Calculated properties

TPSS gives the monoclinic IrSbP (010) surface (P2_1/c, no. 14) (12.3 Å film) an ionization potential of 4.85 eV.

r2SCAN+SOC gives the (10-10) surface of Y3RhAl3Sn2 (P-62m) (12.4 Å film) an electron work function of 3.36 eV.